First-principles data

Crystal, Symmetry, System, Functional, Remark, Result
CoMn3, I4/mmm, -, MACE-MPA-0 (machine-learned potential), -, shear modulus (Hill average) 101.9 GPa; Young's modulus (Hill average) 247.1 GPa; elastic constant C11 221.8 GPa; elastic constant C12 111.9 GPa; elastic constant C13 103.0 GPa; elastic constant C33 211.8 GPa
BiF2Cl, Cmcm, "(001) slab, 14.3 Å thick film", hybrid DFT (HSE06), -, mean distance to the nearest neighbour 2.437 Å; distance between the film's outermost nuclei 13.36 Å; shortest distance between two atoms 2.298 Å
Ga4Co3, R-3m, "(0001) slab, 12.8 Å thick film", DFT-PBEsol, -, surface energy 1.53 J/m2
Ni3PtFeMn, P4mm, -, DFT (r2SCAN), -, density of states within about 0.2 eV of the Fermi level 0.842 states/eV per atom; spin polarisation near the Fermi level -59.17 %; largest spin moment on one atom 3.653 μB
Pd8Fe2Cr, C2/m, -, PET-OMat-S (machine-learned potential), not the ground state, shear modulus (Hill average) 56.15 GPa; Young's modulus (Hill average) 147.2 GPa; Poisson's ratio (Hill average) 0.311; longitudinal speed of sound in a polycrystal 4.435 km/s; transverse speed of sound in a polycrystal 2.324 km/s; elastic Debye temperature 315.6 K
InAg4Sc5, P4/mmm, "neutral missing Sc atom (site 3 of 3), 40-atom supercell, referenced to the pure elements", DFT-PBEsol, -, defect formation energy 1.70 eV
HgPdCs2Cl6, I4/mmm, "substitutional K on the Cs site, 1-in-6 replacement", RS-DDH, -, calculated widest gap near the Fermi level 2.980 eV; calculated gap between filled and empty levels 2.980 eV
AlTa2HfC2, P63/mmc, "substitutional B on the C site, 1-in-16 replacement", DFT (r2SCAN), -, density of states within about 0.4 eV of the Fermi level 0.259 states/eV per atom
Si4C, I41/amd, "substitutional P on the Si site (next to 2 C), 1-in-40 replacement", DFT-PBEsol, -, substitution energy 0.58 eV
Pb3Sn2SeTe4, Imm2, "(100) surface, 8.9 Å film", r²SCAN+rVV10, -, surface energy 0.38 J/m2
Sn3Pb5Te8, Cmmm, "neutral missing Sn atom (site 2 of 2), simulation box of 32 atoms", DFT (r2SCAN), -, mean outward shift of the defect site's first shell of neighbours 0.079 Å; largest shift of a host atom 0.206 Å
WTa2, I4/mmm, "(001) slab, 14.6 Å thick film", DFT (r2SCAN), -, surface energy 2.87 J/m2
MoWC, P-3m1, -, vdW-DF2, -, density of states within about 0.4 eV of the Fermi level 0.571 states/eV per atom
NaLa2NbO6, R3, "neutral Na-on-La antisite (site 1 of 2), 30-atom cell", DFT-PBEsol, -, net spin moment of the cell 1.996 μB; largest spin moment on one atom 0.543 μB
InAgGeO4, I-4, "(100) slab, 8.1 Å thick film", DFT (r2SCAN), -, electron affinity 5.96 eV
ilmenite-type MgGeO3, -, "(10-11) slab, 8.2 Å thick film", DFT (r2SCAN), -, surface energy 1.82 J/m2
In4N2PAs, R3m, "O substituting for N (site 2 of 2), 1 in 8", DFT (r2SCAN), -, density of states within about 0.4 eV of the Fermi level 0.108 states/eV per atom
orthorhombic ZrSrO3, Pnma, "substitutional In on the Zr site, 1-in-8 replacement", optB88-vdW, doubtful: it includes the strain energy of another functional's geometry, substitution energy 8.21 eV
Sn2VTiS8, P2/m, "free-standing 2D crystal, 2 monolayers", rVV10, "doubtful: the cells may differ in a second way, such as a distortion that only some of them made, so their differences needn't come from the stated change", work function 6.02 eV
Ga2CuTi6, P-62m, "(10-10) slab, 18.8 Å thick film", HSEsol, -, density of states within about 0.2 eV of the Fermi level 0.728 states/eV per atom
CoTiSi, P4/nmm, "neutral missing Co atom, 24-atom supercell, referenced to the pure elements", mBEEF, -, defect formation energy 2.35 eV
TaP, I41md, "Bi substituting for P, 1 in 18", rev-vdW-DF2, doubtful: it includes the strain energy of another functional's geometry, substitution energy 4.43 eV
Ti3PdAl2, Cmmm, -, hybrid DFT (HSE06), doubtful: it includes the strain energy of another functional's geometry, energy of formation -0.51 eV/atom
MgAl2Se4, I-42m, "Br substituting for Se, 1 in 20", hybrid DFT (HSE06), -, substitution energy 1.92 eV
fergusonite NbCeO4, -, -, hybrid DFT (HSE06), -, largest spin moment on one atom 0.924 μB
PdMgSrBa, R3m, "(11-20) slab, 4.6 Å thick film", r²SCAN+SOC, -, work function 2.47 eV
Sn2YMg, I4/mmm, "neutral interstitial Sn, simulation box of 36 atoms", DFT (r2SCAN), -, density of states within about 0.4 eV of the Fermi level 0.432 states/eV per atom
Ni3Pt5Fe2, P4/mmm, "substitutional Ir on the Pt site (site 2 of 3), dopant: Ir, 20%", PBEsol+DMFT, -, largest lasting moment of a d shell in the paramagnet 2.676 μB; largest instantaneous moment of a d shell 2.892 μB
ReRb2Br6, Fm-3m, -, LDA (VWN), not the ground state, largest spin moment on one atom 1.869 μB
Ir3MoTi4, I4/mmm, "(100) slab, 10.9 Å thick film", hybrid DFT (HSE06), doubtful: it includes the strain energy of another functional's geometry, surface energy 2.46 J/m2
Pt8Y3Ca, P3m1, "substitutional Cu on the Pt site (site 2 of 4), 1-in-24 replacement", r²SCAN+rVV10, -, substitution energy 0.69 eV
Y4ScSe4, I4/m, "La substituting for Y, 1 in 16", DFT-PBEsol, -, density of states within about 0.4 eV of the Fermi level 0.625 states/eV per atom